Crystal  Symmetry  Case  Functional  Remark  Result
ordered In0.625Al0.375As  Cm, #8  Al-site Fe (Fe(Al)) (site 2 of 3), 1 out of 6  DFT-r2SCAN  -  total spin moment per cell 5 μB; highest spin magnetic moment among all atomic sites 3.659 μB
Na1 Nb3 O8  Ibam, #72  Nb-site Ti (Ti(Nb)) (8-fold site), 1 out of 6  LAK  -  total spin moment per cell 0.989 μB; highest spin magnetic moment among all atomic sites 0.100 μB
brownmillerite-type Ca2Al2O5  -  Ca-site In (In(Ca)), 1 out of 8  mBEEF  -  total spin moment per cell 1 μB; highest spin magnetic moment among all atomic sites 0.462 μB
Ga1 N8 Sc6 Y1  Pmm2, #25  neutral Sc vacancy defect (Vac(Sc)) (site 5 of 6), 32 atoms per supercell  DFT-r2SCAN  doubtful: the moment doesn't fit the electron count, so bands are partly filled on this k-mesh  total spin moment per cell 2.253 μB; highest spin magnetic moment among all atomic sites 0.433 μB
CsVF3  Pm-3m  neutral H interstitial, 30-atom cell  r2SCAN+rVV10  -  total spin moment per cell 1 μB; highest spin magnetic moment among all atomic sites 2.443 μB
CuInTe2  I-42d  Bi substituting for Te, 1 in 16  DD-r2SCANH  doubtful  total spin moment per cell 1 μB
Pb1 Se2  I4/mcm, #140  Pb-site Mn (Mn(Pb)), 1 out of 8  rMS-RPBEl  -  total spin moment per cell 5 μB; highest spin magnetic moment among all atomic sites 4.461 μB
Hf1 O3 Sr1  Cmcm, #63  Sr-site Ir (Ir(Sr)) (4-fold site), 1 out of 8  N12  -  total spin moment per cell 3 μB; highest spin magnetic moment among all atomic sites 2.174 μB
K2UO4  I4/mmm  neutral O vacancy (2-fold site), 35-atom cell  PBEsol+U  -  total spin moment per cell 2 μB; highest spin magnetic moment among all atomic sites 1.347 μB
Cl6 Cs1 Li1 Te1  P312, #149  neutral native Cl interstitial (Cl(i)), 27 atoms per supercell  DFT-PBEsol  doubtful: the cell, or its vacuum, may be too small for this result  total spin moment per cell 0.333 μB; highest spin magnetic moment among all atomic sites 0.157 μB
Fr1 O2 Y1  P63/mmc, #194  neutral Fr vacancy defect (Vac(Fr)), 32 atoms per supercell  r2SCAN+D3(BJ)-ATM  -  total spin moment per cell 0.938 μB; highest spin magnetic moment among all atomic sites 0.077 μB
KNbO3  Amm2  Hf substituting for K, 25% Hf  DFT-PBEsol  doubtful: the moment doesn't fit the electron count, so bands are partly filled on this k-mesh  total spin moment per cell 0.733 μB; highest spin magnetic moment among all atomic sites 0.094 μB